Computed values

Crystal & Space group & System & Theory & Computed energy band gap [eV] & experimental value \\
\hline
TlInSe & #12 & - & HSE06 hybrid DFT & 0.00 & - \\
Ta2Rh2In & - & film, in (001) orientation,, around 8 Å in thickness, indices relative to the ordered structure's axes, outermost Ta exchanged for Nb & PBEsol+SOC & 0.00 & - \\
PtAu5Cu6 & #71 & (001) surface plane, 11.8 Å thick film & HSE06 hybrid DFT & 0.00 & - \\
MgNb2Ir3 & #123 & (110) surface plane, 4.1 Å thick film & optB88-vdW & 0.00 & - \\
Sr2Ag3Au3Ga8 & #71 & - & DFT (PBEsol) & 0.00 & - \\
BaZnSn & #194 & - & r2SCAN meta-GGA & 0.00 & - \\
B19 MoPt & - & (110) surface plane, 4.6 Å thick film & HSEsol & 0.00 & - \\
Y2Pt2GaSn2 & #1 & - & TASK & 0.00 & - \\
CrRh2 & #63 & (010) surface plane, 6.8 Å thick film & HSE12s & 0.00 & - \\
Co2Ni2IrAl5 & #12 & - & OFR2 & 0.00 & - \\
UAs & Pm-3m & (110) surface, 14.6 Å film & r2SCAN meta-GGA & 0.00 & bulk UAs (Fm-3m): band gap = 0 eV (a metal, no gap) \\
Ru3Co2 & #164 & (10-10) surface plane, 4.6 Å thick film & r2SCAN meta-GGA & 0.00 & - \\